DFT results

Task: estimate the r²SCAN result for a neutral Zn vacancy (V_Zn) in Zn2SnSiP4 [#82] (zinc-rich environment).
Answer: formation enthalpy 3.45 eV

Q: What does r2SCAN+rVV10 give for α-La2S3?
A: The mass per unit volume is 4.96 g/cm³, the E_compound − E_competing phases is 6 meV per atom and the cohesive energy (E_coh) is 6.07 eV per atom.
When it is measured, the density is 4.93 g/cm³ (type A). When La2S3 (phase not stated) is measured, the cohesive energy is 683.6 kcal/mol.

Q: What does r2SCAN+rVV10 give for 2H-MoS2 [P63/mmc]?
A: The magnetization M is 0.00 Bohr magnetons per atom.

Q: What does r²SCAN give for a (119) slab of Pd8Au7In3 intermetallic [#38]?
A: The non-dissociative H2 adsorption energy with the r2SCAN functional is -0.30 eV.